compound  symmetry  system  theory  remark  result
ordered Cs1.5Na0.5AuAs  Pm, No. 6  -  r2SCAN meta-GGA  -  mean electron effective mass 0.45 electron masses
Ti2MnPt2PdAl2  P-4m2, No. 115  neutral Pt-on-Pd antisite, 32-atom supercell, referenced to the pure elements  GAM  doubtful: it includes the strain energy of another functional's geometry  formation energy -0.26 eV
HfNiAuAl  P-3m1, No. 164  neutral missing Hf atom, 32-atom supercell, referenced to the pure elements  DFT (PBEsol)  -  formation energy 3.45 eV
SrSnS3  R-3, No. 148  -  r2SCAN meta-GGA  -  mean electron effective mass 0.35 electron masses